Calculated properties

near-interface O vacancy with added NH, for a-HfO2 on a-SiO2, 0.3 Å into the a-HfO2 from interface 1 by HISS (remark: one site in one model; a metastable level in HSE06; the glass itself may hold the carrier; the same calculation in HSE06 missed its lab check) -> 0/-1 trap level above the valence band edge of amorphous HfO2 6.10 eV